an O vacancy with 2 H atoms added near the interface between orthorhombic Hf0.5Zr0.5O2(100) and amorphous SiO2 (at a depth of 5.7 Å in amorphous SiO2 from interface 1) was studied in TASK (remark: one site in one model; one charge is only metastable; the passivant doesn't stay bonded at the defect; includes a wider rearrangement of the stack; the same calculation in HSE06 missed its lab check), where its trap energy above the o-Hf0.5Zr0.5O2 valence band maximum, +4/+2 transition equals -0.06 eV and its trap energy above the o-Hf0.5Zr0.5O2 valence band maximum, +3/+2 transition equals -1.18 eV. Within HSE, a single oxygen vacancy near the interface between (100)-oriented orthorhombic Hf0.5Zr0.5O2 and the amorphous Al2O3 beneath it (interface 2 + 4.6 Å into o-Hf0.5Zr0.5O2, 1 hafnium + 2 zirconium neighbours) (remark: one site in one model; a metastable level; this method missed its lab check) is found to have a trap energy above the o-Hf0.5Zr0.5O2 valence band maximum, 0/-1 transition of 5.21 eV, a thermodynamic (0/-1) charge-state transition level below the CB minimum of orthorhombic-phase Hf0.5Zr0.5O2 of 0.36 eV, an E(0/-1) − E_V, with E_V of amorphous Al2O3 of 4.64 eV, an E_C − E_t (0/-1, a-Al2O3) of 0.80 eV, a trap energy above the o-Hf0.5Zr0.5O2 valence band maximum, -1/-2 transition of 5.06 eV and a thermodynamic (-1/-2) charge-state transition level below the CB minimum of orthorhombic-phase Hf0.5Zr0.5O2 of 0.50 eV.